1. Si, nearest-neighbor C_Si–N_i pair, charge 0, spin 1/2, about C1 symmetry, nucleus: Si with 1 N at 1.73 Å, 1 C at 1.91 Å and 1 Si at 2.37 Å, with the most spin: DD-PBE0 on HSE06 geometries (remark: the isotropic part lacks core polarization) isotropic ²⁹Si hyperfine coupling a -206 MHz, axial ²⁹Si hyperfine coupling b (A∥ = a + 2b) -44.1 MHz
2. amorphous HfOF2 (a-HfOF2), reaction Hf* + F* + CH4(g) → Hf(CH3)* + HF(g) at a top Hf atom (originally bonded to 6 F), 1.39 nm² cell: r²SCAN+rVV10 (remark: not checked against measurements; one site of one small amorphous model) reaction energy of the ligand's uptake 2.40 eV
3. Ti at the coincidence interface of Ru(0001) with TiN(001), one solute atom per 1.01 nm², matched at 16:11 surface cells, rotated by 4.3°, TiN strained by 3.1% and -0.2%: r2SCAN (remark: this method missed its lab check; an idealized interface, with no sites tried inside the TiN) Rice-Wang change in the work of separation per solute atom (negative if embrittling) (solute on the TiN fracture surface) 3.80 eV, change in the work of separation per area (solute on the TiN fracture surface) 0.60 J/m²
4. ionizing collision of an electron with a free MoOCl2 molecule producing MoOCl + Cl⁺ + 2e: PBE0-D3(BJ)//ωB97X-D3(BJ) (remark: not checked against measurements) thermochemical threshold energy at 0 K 17.35 eV